compound & space group & case & method & remark & result & experiment \\
\hline
Ti13Ta3N16 & Pm-3m & neutral N vacancy & DFT (r2SCAN) & - & ΔM_tot per vacancy 0.00 μ_B & - \\
Cs3W2Si2N8 & Pmm2 & - & DFT (r2SCAN) & - & compression modulus 128 GPa & - \\
GaTe & R3m & - & the study of doping limits (r²SCAN+rVV10, against HSE06's band edges) & - & p-type doping limit relative to the valence band maximum -1.22 eV & - \\
Ba2InPaO6 & R-3 & (11-20) facet & DFT (r2SCAN) & - & surface energy γ 1.1 J/m^2 & - \\
KBaCuTeO6 & Imm2 & - & r²SCAN+rVV10 & - & mass density 4.86 g cm⁻³; ΔE vs. competing phases 119 meV per atom; cohesive energy per atom 4.27 eV atom⁻¹ & - \\
InAlSe2 & C2/c & - & r²SCAN+rVV10 & - & mean atomic volume 26 Å^3/atom & - \\
Ta4GeC3 & P63/mmc & (0001) facet & DFT (PBEsol) & - & surface energy γ 1.9 J/m^2 & - \\
Ta11Pd20Hg8 & Imm2 & - & r²SCAN+rVV10 & - & enthalpy of formation -0.3 eV atom⁻¹ & - \\
Y5Zr2N6F2 & R-3m & - & DFT (r2SCAN) & - & mass density 6.04 g cm⁻³; ΔE vs. competing phases 37 meV per atom; cohesive energy per atom 6.51 eV atom⁻¹; density of states at the Fermi level 0.21 per eV per atom & - \\
GeSe & Pmn21 & - & hybrid DFT (HSE06) & - & theoretical electronic band gap 1.0 eV & GeSe (orthorhombic, Pnma): band gap 1.16 eV \\
Ag7CdMnIn7Te12Se4 & P1 & - & r²SCAN+rVV10 & - & enthalpy of formation -0.4 eV atom⁻¹ & - \\
Ni2Cd3Ge & Fd-3m & (100) facet & RPBE & on the Ni2Cd side of (100), C next to Ni, O to Cd and Ni & dissociative adsorption barrier of gas-phase CO2 (RPBE) 1.23 eV; transition-state energy ETS for dissociative adsorption of CO2 with the RPBE functional 1.23 eV; final-state energy EFS for CO2 dissociation (adjacent fragments, RPBE) 0.45 eV & - \\
InClF2 & P3221 & (10-10) facet & r²SCAN+rVV10 & from the mean of two faces 0.4 eV apart & semilocal ionisation potential IP = E_vac − EV 9.34 eV; semi-local DFT electron affinity (EA) 6.14 eV & - \\
LuV6S8 & P-3m1 & - & DFT (r2SCAN) & - & mass density 4.70 g cm⁻³; ΔE vs. competing phases 34 meV per atom; cohesive energy per atom 5.18 eV atom⁻¹ & - \\
CaCu6O8 & C2/m & - & r²SCAN+U+rVV10 & - & maximum atomic magnetic moment μ_max 0.63 μ_B; magnetisation μ0M 0.00 T; ferromagnetic stabilization energy relative to the lowest competing magnetic order -124 meV per magnetic atom & - \\
Ni9Au2O13 & P2/m & - & DFT (r2SCAN) & the magnetic order is undecided & magnetic moment 0.0 μ_B/atom & - \\
Ga7MoSi8O28 & P1 & - & DFT (r2SCAN) & - & mass density 4.35 g cm⁻³; ΔE vs. competing phases 61 meV per atom; cohesive energy per atom 5.76 eV atom⁻¹ & - \\
KNaBaCu4O8 & P21/m & - & r²SCAN+U & - & mass density 4.27 g cm⁻³; ΔE vs. competing phases 17 meV per atom & - \\
Hf3GaB3Bi2 & P321 & - & DFT (PBEsol) & - & compression modulus 72 GPa & - \\
Ni25RhPd5AuGe30BAs & Pm & (011) facet, slab: large & DFT (r2SCAN) & - & *H2O adsorption energy ΔE from r2SCAN -0.41 eV; *NH3 adsorption energy ΔE from r2SCAN -1.18 eV; E_ads(H2O) − E_ads(NH3) (r2SCAN) 0.77 eV & - \\
Cs2Na2SnSi11As10P2 & Pm & - & hybrid DFT (HSE06) & - & theoretical electronic band gap 2.0 eV & - \\
pyrite-type PdAs2 & - & - & DFT (r2SCAN) & - & G-modulus 64 GPa; Young's modulus of elasticity 163 GPa & - \\
Au2Al3Pb & P-3m1 & - & DFT (r2SCAN) & - & mass density 9.04 g cm⁻³; ΔE vs. competing phases 28 meV per atom; cohesive energy per atom 3.76 eV atom⁻¹; density of states at the Fermi level 0.35 per eV per atom & - \\
Ag2HgSnTe2S2 & C2 & neutral Va(Ag) center, silver chemical potential at its upper limit & r²SCAN+rVV10 & - & ΔEf 0.5 eV & - \\